{"formula": "the gas-phase dissociative ionization e⁻ + Nb(OEt)4 → Nb(OEt)3 + OEt⁺ (rearranged) + 2 e⁻", "xc": "ωB97M-V//ωB97X-D3(BJ)", "remark": "not checked against measurements", "thermodynamic threshold (T = 0 K) [eV]": 10.02}